DFT results

| compound | symmetry | functional | result |
|---|---|---|---|
| Cu4In3Bi | Cm, #8 | HSE12 | computed electronic band gap 0.0 eV |
| Ba2LaRuO6 | P-1, #2 | EV93 | magnetization M 0.3 μ_B/atom |
| Hg2GeSiP4 | I-4 | DFT (r2SCAN) | V/N 22 A^3/atom |
| IrSb3Se3S5 | Cm | r2SCAN+rVV10 | average nearest-neighbor distance at the 6-coordinate Ir site 2.420 angstrom |